Simulation summary

Hf4Ti2C3N3 (space group No. 6), +2.25% shear strain between [001] and [010] by PBEsol → theoretical energy band gap 0.00 eV